## tetragonal Ga2CdGeN4 in I-42m
r2SCAN+rVV10 results
E_f: -0.4 eV atom⁻¹